DFT results

Within r2SCAN meta-GGA, rubidium plutonium oxide (RbPuO4) in P2_1/c is found to have an effective density of states in the valence band at 300 K of 1.1e+21 cm⁻³, a ΔE to next VB (same spin) of 0.00 eV and a depth of the opposite-spin valence-band top below the VBM of 0.01 eV.
C12H12Br4CuN2 in P-1 was studied in r2SCAN+rVV10, where its effective density of states in the valence band at 300 K equals 5e+20 cm⁻³, its ΔE to next VB (same spin) equals 0.68 eV and its depth of the opposite-spin valence-band top below the VBM equals 0.64 eV.